Simulation summary

ferroelectric orthorhombic hafnium(IV) oxide, (Mg(Hf)–Ta(Hf)) defect complex, charge 0, spin 1/2, about C1 symmetry, nucleus: Ta with 7 O at 1.86 to 2.22 Å, part of the defect, 3.49 Å from the atom with the most spin by PBEsol on HSE06 geometries (remark: transition-metal guests' couplings missed their lab check; this charge is never the stable one; the PAW potential made test molecules' isotropic parts too large; the electron may be partly the host's own; the isotropic part lacks core polarization) -> isotropic hyperfine coupling constant of ¹⁸¹Ta -1.41 MHz